DFT results

rVV10 gives the point defect Br_S (site 2 of 3) in PtTa₂S₆ (C2/m, No. 12) (substituted fraction x = 1/18) an energy of substitution of 0.41 eV.
r²SCAN+D3(BJ) gives the point defect C_As (site 2 of 2) in InGa₂P₂As (P3m1, No. 156) (substituted fraction x = 1/6) (remark: doubtful: it includes the strain energy of another functional's geometry) an energy of substitution of 2.95 eV.
r²SCAN+rVV10 predicts that Al substituting for Fe (site 2 of 2) in Mn3Fe4 (R3) (1 in 20) (remark: doubtful: it includes the strain energy of another functional's geometry) has an energy of substitution of -3.18 eV.
GGA-PBEsol predicts that the point defect Ba_Sr in SrMg₂Pd (Cmcm, No. 63) (substituted fraction x = 1/8) has an energy of substitution of 0.11 eV.